{"formula": "AlAs (aluminum arsenide)", "case": "V_Al center, total magnetic moment 1 μB for q = -2 and 0 μB for q = -3", "xc": "HSE06", "mass-weighted displacement ΔQ between the charge states (-2/-3) [amu^½ Å]": 3.38, "largest displacement of an atom between the charge states (-2/-3) [Å]": 0.29}
{"formula": "C-type yttrium oxide", "case": "N_O center, total magnetic moment 0 μB for q = +1 and 1 μB for q = 0", "xc": "DD-r2SCAN", "remark": "one charge is never the lowest (negative U); the spin is unsure", "mass-weighted displacement ΔQ between the charge states (+1/0) [amu^½ Å]": 5.57, "largest displacement of an atom between the charge states (+1/0) [Å]": 0.81}
{"formula": "4H-silicon carbide", "sg": "#186", "case": "Ge_Si-V_Si, both defect sites at hexagonal (h) Si positions, net magnetization 3 μB in charge state -1 and 2 μB in charge state -2, with charge state -2 in a metastable structure", "xc": "HISS", "remark": "the spin is unsure; the pair isn't bound at some charges", "mass-weighted displacement ΔQ between the charge states (-1/-2) [amu^½ Å]": 0.89, "largest displacement of an atom between the charge states (-1/-2) [Å]": 0.07}
{"formula": "alpha-alumina", "sg": "#167", "case": "Te_O center, overall spin moment 1 μB when the defect charge is +5, 0 μB when it is +4, metastable arrangement when it is +4", "xc": "HSE06", "remark": "it has rearranged away from the named sites; an unsure charge correction", "mass-weighted displacement ΔQ between the charge states (+5/+4) [amu^½ Å]": 2.40, "largest displacement of an atom between the charge states (+5/+4) [Å]": 0.16}
{"formula": "O vacancy near the interface of HfO₂/SiO₂ on Si(110)", "case": "0.3 Å deep in amorphous SiO₂, measured from interface 2, its first interface with HfO₂, at a site with 1 Hf and 1 Si nearest neighbours", "xc": "HSE06", "remark": "one site in one model; a metastable level; includes a wider rearrangement of the stack; this method missed its lab check; includes rebonding", "mass-weighted displacement ΔQ between the charge states (+1/0) [amu^½ Å]": 20.7}
{"formula": "beta-silicon nitride", "case": "Ti_Si-Hᵢ, overall spin moment 1 μB when the defect charge is -2, 0 μB when it is -3, metastable arrangement when it is -2", "xc": "DD-r2SCAN", "remark": "the pair isn't bound at some charges", "mass-weighted displacement ΔQ between the charge states (-2/-3) [amu^½ Å]": 2.20, "largest displacement of an atom between the charge states (-2/-3) [Å]": 0.18}
{"formula": "interstitial H near the a-Al₂O₃/a-Si₃N₄ interface", "case": "3.8 Å from interface 2 in a-Si₃N₄, bonded to 1 N for q = +1 and to 1 Si for q = -1", "xc": "HSE06", "remark": "one site in one model; a metastable level; its rebonding leaves an atom further out short of a bond; the H stays a proton, with its electrons on the stack's own atoms; this method missed its lab check; includes rebonding", "mass-weighted displacement ΔQ between the charge states (+1/0) [amu^½ Å]": 5.0}
{"formula": "GaN (gallium nitride)", "case": "Li_Ga-O_N, total magnetic moment 1 μB for q = 0 and 0 μB for q = -1", "xc": "HISS", "mass-weighted displacement ΔQ between the charge states (0/-1) [amu^½ Å]": 2.00, "largest displacement of an atom between the charge states (0/-1) [Å]": 0.30}
{"formula": "monoclinic HfO2", "sg": "P21/c", "case": "vacancy of Hf next to interstitial H, net spin 0 μB at charge +1 and 1 μB at charge 0, in a metastable form at charge +1", "xc": "HSE06", "remark": "may be a broken-symmetry spin state", "mass-weighted displacement ΔQ between the charge states (+1/0) [amu^½ Å]": 3.18, "largest displacement of an atom between the charge states (+1/0) [Å]": 0.14}
{"formula": "N-on-O substitutional defect near the amorphous Al₂O₃/amorphous InGaZnO₄ heterointerface", "case": "a-Al₂O₃ side, 1.4 Å from interface 2, site with 3 Al nearest neighbors", "xc": "HSE06", "remark": "one site in one model; a metastable level; includes a wider rearrangement of the stack; not converged with the cell's size; this method missed its lab check; includes rebonding", "mass-weighted displacement ΔQ between the charge states (+3/+2) [amu^½ Å]": 19.7}
{"formula": "cubic BN (boron nitride)", "sg": "#216", "case": "Mn_B center, overall spin moment 1 μB when the defect charge is +1, 2 μB when it is 0, metastable arrangement when it is 0", "xc": "HISS", "remark": "a lower electronic state was found", "mass-weighted displacement ΔQ between the charge states (+1/0) [amu^½ Å]": 1.05, "largest displacement of an atom between the charge states (+1/0) [Å]": 0.11}
{"formula": "diamond cubic Si", "sg": "Fd-3m", "case": "interstitial Si, net spin 0 μB at charge +2 and 1 μB at charge +1", "xc": "DD-r2SCAN", "remark": "one charge is never the lowest (negative U)", "mass-weighted displacement ΔQ between the charge states (+2/+1) [amu^½ Å]": 3.03, "largest displacement of an atom between the charge states (+2/+1) [Å]": 0.51}
{"formula": "AlN (aluminum nitride)", "case": "C_N-V_Al, overall spin moment 0 μB when the defect charge is -2, 1 μB when it is -3, metastable arrangement when it is -2", "xc": "HISS", "remark": "the pair isn't bound at some charges", "mass-weighted displacement ΔQ between the charge states (-2/-3) [amu^½ Å]": 1.33, "largest displacement of an atom between the charge states (-2/-3) [Å]": 0.13}
{"formula": "bixbyite scandium oxide", "case": "V_Sc center, Sc site with 6 O ligands, mean bond length 2.12 Å, net spin moment 1 μB when the charge is 0 and 0 μB when it is -1", "xc": "HISS", "remark": "one charge is never the lowest (negative U)", "mass-weighted displacement ΔQ between the charge states (0/-1) [amu^½ Å]": 2.18, "largest displacement of an atom between the charge states (0/-1) [Å]": 0.12}
{"formula": "Al-on-Hf substitutional defect near the amorphous HfO₂/amorphous Al₂O₃ heterointerface", "case": "a-HfO₂ side, 5.5 Å from interface 2, site with 6 O nearest neighbors", "xc": "HSE06", "remark": "one site in one model; involves a charge at which the stack's own anions bond to each other; this method missed its lab check; includes rebonding", "mass-weighted displacement ΔQ between the charge states (+1/-1) [amu^½ Å]": 12.1}
{"formula": "C", "sg": "Fd-3m", "case": "Be on C's site next to a vacancy of C, net spin 2 μB at charge -2 and 1 μB at charge -3", "xc": "HSE06", "remark": "an unsure charge correction", "mass-weighted displacement ΔQ between the charge states (-2/-3) [amu^½ Å]": 0.60, "largest displacement of an atom between the charge states (-2/-3) [Å]": 0.16}